{"compound": "H₄MnNS₆Sb₃", "space_group": "R3", "method": "DFT (r2SCAN)", "remark": "doubtful", "hole mass (harmonic mean over directions) [m_e]": 1.174}
{"compound": "Cs₂F₆Pb", "space_group": "Fm3̄m", "system": "on the lattice of Cs2SnF6", "method": "DFT (r2SCAN)", "remark": "doubtful", "hole mass (harmonic mean over directions) [m_e]": 5.959}
{"compound": "HfO₆S₂", "space_group": "P3̄m1", "method": "rev-vdW-DF2", "hole mass (harmonic mean over directions) [m_e]": 1.792, "median energy of the optical transitions [eV]": 8.129}
{"compound": "RaAs2O6", "space_group": "P-31m", "system": "+2.4% uniaxial strain along [1-100], other dimensions held", "method": "DFT (PBEsol)", "remark": "doubtful", "hole mass (harmonic mean over directions) [m_e]": 2.334}
{"compound": "AsO₆SbSr", "space_group": "P3̄1m", "method": "TASK", "remark": "doubtful", "hole mass (harmonic mean over directions) [m_e]": 4.881}
{"compound": "brownmillerite-type In₂O₅Sr₂", "system": "-1.5% uniaxial strain along [010], other dimensions held", "method": "DFT (r2SCAN)", "remark": "doubtful", "hole mass (harmonic mean over directions) [m_e]": 0.730}
{"compound": "C16F8I2", "space_group": "P21/c", "system": "at 8 GPa", "method": "r²SCAN+D3(BJ)-ATM", "hole mass (harmonic mean over directions) [m_e]": 1.565}
{"compound": "K2TeI6", "space_group": "I4/m", "system": "on the lattice of K2TeAt6", "method": "DFT (PBEsol)", "hole mass (harmonic mean over directions) [m_e]": 0.653}